LaPt4Al3 in R-3m, No. 166 by r2SCAN → C11 248 GPa, C12 122 GPa, C13 93.8 GPa, C33 184 GPa, C44 60.4 GPa, C14 -0.1 GPa
Y12Co6Te in Im-3, No. 204 by r2SCAN → compression modulus 52 GPa
K5(CN2)3 in Im-3m, No. 229 by r2SCAN → N local moment 0.07 Bohr magnetons
C12H24N6O6S4 in P-1 by r²SCAN+rVV10 → electron effective mass for density of states calculations 6.4 m₀, effective density of states for electrons at T = 300 K 4.1e+20 cm^-3, gap to the next-higher conduction band 1.03 eV, mh* 15 m₀, density-of-states mass md* for holes 11 m₀, Nv at 300 K 9e+20 cm^-3
TlInPuCl6 in Pc, No. 7 by r²SCAN+U → average QTAIM charge of Tl 0.81 e, average QTAIM charge of In 0.86 e, average QTAIM charge of Pu 2.28 e, average QTAIM charge of Cl -0.66 e
SrLaAuSeS2 in Cmcm by r²SCAN+rVV10 → slope of Eg versus pressure 33.4 meV/GPa, calculated bandgap volume deformation potential αV -1.64 eV, calculated direct-gap volume deformation potential aV -1.64 eV, K 49.1 GPa
Hf3Rh2Al3 in P-62m by r2SCAN → EFG Vzz (Hf) 20.7 ×10²¹ V/m², EFG asymmetry parameter η at the Hf site 0.18, absolute value of eQV_zz/h at the hafnium nucleus 1690 MHz, position of the highest-frequency peak in the hafnium NQR spectrum 361 MHz, EFG Vzz (Rh) 13.0 ×10²¹ V/m², EFG asymmetry parameter η at the Rh site 0.00
Ni8Pt2Si in C2/m, No. 12 by r2SCAN → density of states at the Fermi level with spin-orbit coupling 0.96 per eV per atom, atomisation energy per atom including spin-orbit effects 4.86 eV/atom
Bi5Cu4S10 in C2/m, No. 12 by r2SCAN → average interband dielectric loss factor ε″ over the 800–2500 nm band 1.7
Zr2SiAsS2 in P-4m2, No. 115 by r2SCAN → formation enthalpy -1.32 eV/atom
CdGe3Br8 in R-3m, No. 166 by r²SCAN+rVV10 → mean energy of the filled bromine 4p states measured from the valence band edge -2.32 eV
FePd4CuGa2 in P4/mmm, No. 123 by r2SCAN → average QTAIM charge of Fe 0.70 e, average QTAIM charge of Pd -0.51 e, average QTAIM charge of Cu 0.22 e, average QTAIM charge of Ga 0.57 e
C13H11NO in P-1 by HSE06 → calculated band gap 4.08 eV
C8H16Cl2CuHg2N8 in P-1, No. 2 by r²SCAN+rVV10 → EFG Vzz (Cu) -3.67 ×10²¹ V/m², EFG asymmetry parameter η at the Cu site 0.41, absolute value of eQV_zz/h at the copper nucleus 19.5 MHz, position of the highest-frequency peak in the copper NQR spectrum 10.0 MHz, EFG Vzz (Cl) -5.45 ×10²¹ V/m², EFG asymmetry parameter η at the Cl site 0.50
PuIr2 in Fd-3m by r2SCAN → average QTAIM charge of Pu 1.41 e, average QTAIM charge of Ir -0.70 e
SrCu2Ga2Al in Cmcm by r2SCAN → unscreened plasma frequency 3.21 eV, Fermi velocity vF (rms) 5.84 ×10⁵ m/s, figure of merit ρ0λ 30.5 ×10⁻¹⁶ Ω m², lowest free-carrier plasma energy 2.44 eV, largest intraband plasma frequency 3.64 eV, product of resistivity and electron mean free path along the most favourable axis 24.6 ×10⁻¹⁶ Ω m²
CoBi3 in P21/c, No. 14 by r²SCAN+rVV10 → average Bader volume of Co 12.9 Å3, average Bader volume of Bi 30.7 Å3
Sc4Pd7Si2 in Pbam, No. 55 by r2SCAN → unscreened plasma frequency 2.97 eV, Fermi velocity vF (rms) 3.56 ×10⁵ m/s, figure of merit ρ0λ 20.9 ×10⁻¹⁶ Ω m², lowest free-carrier plasma energy 1.46 eV, largest intraband plasma frequency 4.45 eV, product of resistivity and electron mean free path along the most favourable axis 9.48 ×10⁻¹⁶ Ω m²
Hf3PtN in Cmcm, No. 63 by r2SCAN → density of states at the Fermi level with spin-orbit coupling 0.42 per eV per atom, atomisation energy per atom including spin-orbit effects 6.97 eV/atom
TaV3Mn4 in Pmmm, No. 47 by r2SCAN → DOS at EF 0.58 per eV per atom
NiV2(NH3)2O6 in Pnma, No. 62 by r²SCAN+U → N 2p orbital occupancy per atom 4.3, mean energy of the filled nitrogen 2p states measured from the valence band edge -5.19 eV, H 1s orbital occupancy per atom 0.4, mean energy of the filled hydrogen 1s states measured from the valence band edge -6.50 eV
K2Be2O3 in P21/c, No. 14 by r2SCAN → minimum beryllium–oxygen bond distance d_min 1.54 Å, minimum potassium–oxygen bond distance d_min 2.74 Å
CsZnGaAs2 in C2/m, No. 12 by r²SCAN+rVV10 → Ga 4p orbital occupancy per atom 1.9, As 4s orbital occupancy per atom 1.6, mean energy of the filled arsenic 4s states measured from the valence band edge -10.57 eV, As 4p orbital occupancy per atom 4.2, mean energy of the filled arsenic 4p states measured from the valence band edge -2.56 eV
NaLiCu2Cl4 in I-42m by r2SCAN → Cu 3d orbital occupancy per atom 9.9, mean energy of the filled copper 3d states measured from the valence band edge -0.65 eV, Cl 3p orbital occupancy per atom 5.7, mean energy of the filled chlorine 3p states measured from the valence band edge -4.45 eV